First-principles data

At the r²SCAN level, CuPdTbP2 (I-4m2) shows a volumetric mass density of 8.19 g/cm^3, a formation energy ΔEcp relative to the most competing phases of 87 meV per atom and a total DOS at the Fermi energy of 0.52 per eV per atom. At the PBEsol, at 300 K with vibrations level, Zn5Ag (Cmmm) shows a V(300 K) from PBEsol including phonons of 14.77 Å³ per atom. According to r2SCAN+D4, HgAgNO3 (Cm) has a volumetric mass density of 6.86 g/cm^3. According to r²SCAN, Tl4SiO4 (P42/n) has a volumetric mass density of 7.55 g/cm^3, a formation energy ΔEcp relative to the most competing phases of 74 meV per atom and a crystal binding energy relative to isolated atoms of 4.17 eV/atom. According to HSE, KBO2 (R-3m) has a formation energy from the elements of -2.20 eV/atom. Measurements on KBO2 (R-3c) find a formation enthalpy of -981.6 kJ/mol, or -2.543 eV/atom (298.15 K). According to rev-vdW-DF2, LiBH4 (F-43m) has an atomic volume of 8.2 Å³ per atom. At the r²SCAN level, BeWP2 (R3m) shows a calculated electronic band gap of 0.50 eV. According to linear response in PBEsol, InBa (Cmcm) has an electron-phonon coupling parameter λel-ph of 0.25.